We ran LDA on Ruddlesden-Popper Sr2TiO4 with 1 Sr replaced by Pb per 4 formula units (stress-free, space group Cm, the ideal Ruddlesden-Popper cell's axes a ≤ b) (remark: the same calculation in PBEsol on the r2SCAN+rVV10 structure missed its lab check) and found that its ε_∞,aa is 5.58, its b-axis optical permittivity is 5.55 and its ε_∞ along c is 5.14. When a C atom (in C5HF6O2, which has no bond to the surface; bonded to 3 F and C; one of 2 alike) of reacted hexafluoroacetylacetone (enol) (split into C5HF6O2 (with no bond to the surface) and H (on N)) on amorphous Si2N2O with 1.7 NH2, 3.4 OH and 3.4 NH per nm² (coverage 0.85 per nm²) is calculated with PBEsol ΔSCF on r2SCAN+rVV10 geometries (remark: its lab check passed, but had no case like this; one small patch, and a learned potential made the glass; the surface is metastable, as it has a lower form; other products may be lower), the C 1s XPS peak position on a binding-energy scale zeroed at the adsorbate-free surface's vacuum level and calibrated with one measured line is 296.33 eV. We ran r2SCAN-D4/SMD//B3LYP-D4 with 12 explicit outer waters on the reaction [Ga(C6H5O2)(H2O)4]²⁺ ⇌ [Ga(C6H4O2)(H2O)4]⁺ + H⁺ in aqueous solution (ligand, in any protonation state: catecholate) (remark: the same calculation in ωB97M-V/SMD missed its lab check; the method's mean absolute error on like measurements is 2.6 log units) and found that its pKa (25 °C) is -2.9. We ran CCSD(T)//ωB97X-D3(BJ) on O atom loss from gaseous SbO2F to form SbOF (remark: not checked against measurements) and found that its bond strength (BDE, 0 K) is 2.19 eV. When C substituting for Si adjacent to Al substituting for Si (CSi–AlSi) in beta-trisilicon tetranitride (charge -1, atom: Al with 4 N at 1.83 to 1.86 Å, part of the defect) is calculated with r2SCAN ΔSCF (remark: such values missed their lab check, which had only other elements), the ΔE_B(Al 2p) relative to Al_Si (q = -1) is 0.14 eV, the initial-state Al 2p binding-energy shift with respect to the Al_Si defect with charge -1 is 0.15 eV and the final-state contribution to the Al 2p core-level shift relative to Al on the Si site in charge state -1 is -0.01 eV. We ran transition-state theory on r2SCAN+rVV10 on MoO2Cl2 adsorbed on bare Pt(111) surface (1.07 nm² cell) (remark: its electronic state is in doubt; the adsorbed molecule has a nearly broken bond) and found that its activation energy of non-dissociative desorption at 250 °C (Arrhenius) is 1.61 eV, its log10 of the pre-exponential factor for molecular desorption in s⁻¹ at 250 °C is 17.6, its log10 k_des (k_des in s⁻¹) for desorption of the intact molecule at 150 °C is -1.6, its log10 k_des (k_des in s⁻¹) for desorption of the intact molecule at 250 °C is 2.1, its log10 k_des (k_des in s⁻¹) for desorption of the intact molecule at 350 °C is 4.6 and its log10 k_des (k_des in s⁻¹) for desorption of the intact molecule at 450 °C is 6.3. We ran r2SCAN on a Ga atom (bonded to 6 O; to 4 O without the defect; 2.39 Å from the defect) at interstitial H (charge +1; as a hydroxyl; nearest metals Ga at 2.3 Å, Ga at 2.4 Å, Ga at 2.5 Å, Ga at 2.5 Å and Ga at 3.1 Å) in amorphous ternary oxide containing gallium and zinc in a mole ratio of 5 to 1 (remark: not checked against measurements; a learned potential made the glass; without the cell's charged background, about 0.2 eV higher per unit of positive charge; with the core hole its sign may differ) and found that its initial-state Ga 1s core-level binding energy shift relative to the Ga average in the defect-free film is -0.40 eV and its initial-state chemical shift of the Ga 1s XPS binding energy from the same atom's defect-free value is -0.53 eV. We ran r2SCAN+rVV10 on a substrate-free HfO2 film with a thickness of 12 cation layers, cut parallel to the (001) plane of the polar Pca21 crystal (polar axis c, with 2 H2O taken up on each face and 1 × (H⁺ taken off on the positive face and H⁺ added on the negative face) per 26 Å² cell) (remark: not checked against measurements) and found that its average bond length of OH coordinated to 2 cations on the negatively polarized surface is 2.18 Å, its mean atoms-in-molecules (AIM) charge of OH shared by 2 cations on the negatively poled face is -0.68 e, its average length of the bond from H2O to its 1 coordinating metal ion at the negative polar termination is 2.24 Å and its avg. Bader partial charge of H2O (bound to 1 cation, negative polar surface) is -0.02 e. When Ge (Fd-3m) doped with 1.85 at.% substitutional As (8.1×10²⁰ cm⁻³) (periodic array of neutral dopants, at the undoped r2SCAN lattice, no spin-orbit coupling, conduction band edge taken at L) is calculated with r2SCAN (remark: not checked against measurements), the relative band velocity at E_F (doped/undoped, with the dopant-array band-folding correction) is 0.98, the spectral weight of the unfolded band at the Fermi surface is 90 %, the fraction of the band's weight on arsenic at the Fermi surface is 6.5 % and the host band weight on the substitution site before doping (at the Fermi surface) is 1.9 %. We ran HSE06 (partly with r2SCAN force constants) + T-matrix and Boltzmann transport on N at an interstitial site (N_i) in elemental silicon-I (neutral, 1 unpaired electron, 1e20 defects/cm³) (remark: the same calculation in r2SCAN missed its lab check; leaves out scattering by the defect's spin or reorientation; from a small supercell, whose images affect the defect strongly) and found that its mean phonon-defect scattering rate at 1 THz (force-constant perturbation only) is 0.047 ns⁻¹, its mean phonon-defect scattering rate at 1.5 THz (force-constant perturbation only) is 0.26 ns⁻¹, its mean phonon-defect scattering rate at 2 THz (force-constant perturbation only) is 1.0 ns⁻¹, its mean phonon-defect scattering rate at 3 THz (force-constant perturbation only) is 35 ns⁻¹, its mean phonon-defect scattering rate at 4 THz (force-constant perturbation only) is 95 ns⁻¹ and its mean phonon-defect scattering rate at 6 THz (force-constant perturbation only) is 96 ns⁻¹. When the recoil ejection of O from the surface of α-quartz SiO2(0001) with 9.7 geminal silanols per nm² (kick along the outward normal to the O atom, which has 2 O-Si bonds to the surface and lies 1.51 Å below the highest atom, 1.44 nm² cell at 0 K, one trajectory after a recoil of 12.93 eV) is calculated with r2SCAN molecular dynamics, the largest force drawing O back toward the surface is 6.34 eV/Å, the upward shift of the oxygen atom where the force is largest is 0.98 Å, the emission angle with respect to the normal at the moment the oxygen escapes the surface is 17 °, the E_∥ of O as it clears the surface is 0.06 eV, the slab kinetic energy as the O atom clears the surface is 1.49 eV and the max. displacement in the slab as the O gets clear is 0.90 Å. We ran detailed balance with unit sticking on optB88-vdW//rev-vdW-DF2 on adsorbed CH4 on Ru(10-11) (remark: the same calculation in rev-vdW-DF2 missed its lab check on binding energies) and found that its common logarithm of the desorption rate coefficient k_des in s⁻¹ at 200 °C is 11.2, its common logarithm of the desorption rate coefficient k_des in s⁻¹ at 300 °C is 11.4 and its common logarithm of the desorption rate coefficient k_des in s⁻¹ at 400 °C is 11.5. We ran LDA on PBEsol geometries on randomly placed interstitial O atoms in iridium (Ir) (Fm-3m) (12.0 per 100 lattice sites) and found that its g(E_F), electronic density of states per atom at the Fermi level is 0.95 states/(eV atom). When the WSi2 film grown by thermal ALD from successive WCl6, SiH4 and H2 exposures, in that order, on Si-terminated tetragonal-phase WSi2(112) (doses: 10 Pa for 2 s then 100 Pa for 10 s then 100 Pa for 10 s, with 5 s purges) is calculated with a mean-field microkinetic model on RPBE//rev-vdW-DF2 (worse than guessing on published processes) (remark: this model missed its lab check; some by-products' volatility is assumed; saturation is unsure, as dense layers rebuild the surface; no growth of WSi2; that may be false, as this functional puts deposition too far uphill; not yet steady), the net Si gain per ALD cycle at a substrate temperature of 100 °C is -0.021 atoms/nm² and the net W gain per ALD cycle at a substrate temperature of 100 °C is 0.00 atoms/nm². We ran ωB97M-V//ωB97X-D3(BJ) on gaseous Ru(PF3)4 (name: tetrakis(trifluorophosphine)ruthenium) and found that its spin multiplicity of the ground state is 1. When the reaction Si-O + NH3 → Si-NH2 + H-O of one molecule with one Si-O bond in Si36F8O68 model of FSG (SiOF) containing 7 atom % F (lowest found in a search over such bonds) is calculated with r2SCAN+rVV10 (remark: barely checked against measurements; the glass is a bond-switching model; probably about 0.2 eV too low, to judge by coupled cluster on molecules), the energy of the activated complex relative to the free gas and the bare glass is 0.39 eV.